Simulation summary

Within HSE06, Cu_W in 2H-tungsten(IV) sulfide [P6₃/mmc] is found to have a nearest-neighbour distance dNN of Cu (neighbour: S), charge 0 of 2.30 angstrom, a Cu off-site displacement, q = 0 of 0.36 angstrom, a nearest-neighbour distance dNN of Cu (neighbour: S), charge -1 of 2.29 angstrom, a Cu off-site displacement, q = -1 of 0.47 angstrom, a nearest-neighbour distance dNN of Cu (neighbour: S), charge -2 of 2.29 angstrom and a Cu off-site displacement, q = -2 of 0.48 angstrom. Within DD-RSH-CAM, Cu_Cd in zinc-blende cadmium monosulfide [F4̄3m] is found to have a nearest-neighbour distance dNN of Cu (neighbour: S), charge 0 of 2.37 angstrom, a Cu off-site displacement, q = 0 of 0.05 angstrom, a nearest-neighbour distance dNN of Cu (neighbour: S), charge -1 of 2.38 angstrom and a Cu off-site displacement, q = -1 of 0.01 angstrom. Cuᵢ in 2H-moly disulfide [P6₃/mmc] was studied in DD-RSH-CAM, where its nearest-neighbour distance dNN of Cu (neighbour: S), charge +1 equals 2.16 angstrom and its nearest-neighbour distance dNN of Cu (neighbour: S), charge 0 equals 2.16 angstrom.